{"compound": "ordered MgHf0.5Ti0.5N2", "space_group": "P-1", "system": "P2/m ordering", "method": "hybrid DFT (HSE06)", "average volume per atom [Å³/atom]": 10.4}
{"compound": "C6H28N6S6Si2", "space_group": "P-1", "method": "DFT (r2SCAN)", "average volume per atom [Å³/atom]": 10.4}